bare (0001) face of beta-Si$_{3}$N$_{4}$, N atom (bonded to 2 C and Hf, and to Si of the surface; one of 3 alike) of intact adsorbed Hf(NEtMe)4, adsorbed at an areal density of 0.67/nm²
functional: PBEsol ΔSCF on r²SCAN+rVV10 geometries
remark: its lab check passed, but had no case like this; the surface is metastable, as it has a lower form; partly dissociated, with a bond stretched by over 18%
core-level N 1s binding energy (from the vacuum level of the adsorbate-free surface, calibrated to one measured line): 404.68 eV
core-level N 1s binding-energy shift (relative to the substrate's own line): 1.87 eV

clean (110) surface of molybdenum, N atom (bonded to 2 C and Mo) of intact adsorbed Mo(NMe2)4, adsorbed at an areal density of 0.89/nm²
functional: RPBE ΔSCF on r²SCAN+rVV10 geometries
remark: its lab check passed, but had no case like this; partly dissociated, with a bond stretched by over 18%
core-level N 1s binding energy (from the Fermi level, calibrated to one measured line): 397.95 eV

amorphous HfO$_{2}$ with 6.7 OH groups/nm², N atom (bonded to 2 C and Si, and to Hf of the surface) of intact adsorbed SiH3(NEt2), adsorbed at an areal density of 0.84/nm²
functional: HSE06 ΔSCF on r²SCAN+rVV10 geometries
remark: its lab check passed, but had no case like this; one small patch, and a learned potential made the glass
core-level N 1s binding energy (from the vacuum level of the adsorbate-free surface, calibrated to one measured line): 403.61 eV

Si(100)-(2×1) with the dangling bond of every dimer atom saturated by one Cl, N atom (in C6H18AlN3; bonded to 2 C and Al; one of 2 alike) of reacted Al(NMe2)3 (turned into C6H18AlClN3 (with Cl from the slab, on Si)), adsorbed at an areal density of 0.85/nm²
functional: PBEsol ΔSCF on r²SCAN+rVV10 geometries
remark: its lab check passed, but had no case like this; other products may be lower
core-level N 1s binding energy (from the vacuum level of the adsorbate-free surface, calibrated to one measured line): 402.46 eV